Within r2SCAN+D3(BJ), BiSb3Se4Te2 in Cm is found to have a reciprocal of the direction-averaged inverse hole effective mass of 0.456 m_e.
K2Au4AsPSe8 in P222 was studied in PBEsol+D3, where its reciprocal of the direction-averaged inverse hole effective mass equals 0.554 m_e.
MgCd2ZnS4 in R3m was studied in r2SCAN meta-GGA, where its reciprocal of the direction-averaged inverse hole effective mass equals 0.508 m_e.
Within SCAN+rVV10, K2NaI3 in Immm is found to have a reciprocal of the direction-averaged inverse hole effective mass of 1.057 m_e.
Al2Ge2O7 in C2/c was studied in GGA-PBEsol, where its reciprocal of the direction-averaged inverse hole effective mass equals 4.442 m_e.
In2Al10P4Bi3As5 in P1 was studied in GGA-PBEsol, where its reciprocal of the direction-averaged inverse hole effective mass equals 0.170 m_e and its InAl5P2Bi4–InAl5P2As4 mixing energy (Cm endmembers as reference) equals 11.85 meV atom⁻¹.
A nanosheet of tungsten telluride in P-6m2 (number of layers: 1) was studied in vdW-DF-cx, where its reciprocal of the direction-averaged inverse hole effective mass equals 0.438 m_e.
Within r2SCAN+D3(BJ), a nanosheet of WMo2S5Te in Cm (2 monolayers) is found to have a reciprocal of the direction-averaged inverse hole effective mass of 1.564 m_e.
GaAlBAs3 in Cm was studied in HLE17, where its reciprocal of the direction-averaged inverse hole effective mass equals 0.195 m_e.
Within GGA-PBEsol, RbMgCrBr6 in P312 (remark: doubtful) is found to have a reciprocal of the direction-averaged inverse hole effective mass of 6.832 m_e.
Within GLLB-SC, SrCaSe2S2 in Pnc2 is found to have a reciprocal of the direction-averaged inverse hole effective mass of 0.545 m_e.
Within GGA-PBEsol, TlMnAsI6 in P312 is found to have a reciprocal of the direction-averaged inverse hole effective mass of 0.732 m_e, a G_Hill of 6.91 GPa, a polycrystalline Young's modulus (Hill) of 18.20 GPa, an elastic constant C11 of 33.67 GPa, an elastic constant C12 of 16.04 GPa and an elastic constant C13 of 12.24 GPa.
Rb3Na6SbAs2O12 in I222 was studied in r2SCAN meta-GGA (remark: doubtful), where its reciprocal of the direction-averaged inverse hole effective mass equals 5.184 m_e.
AgTeI in C2/m was studied in LAK, where its reciprocal of the direction-averaged inverse hole effective mass equals 1.770 m_e.
Si2SeS in P1 was studied in HSE06 hybrid DFT, where its reciprocal of the direction-averaged inverse hole effective mass equals 0.524 m_e.
Within GGA-PBEsol, Cs2CdSnTe4 in I-42m is found to have a reciprocal of the direction-averaged inverse hole effective mass of 0.472 m_e.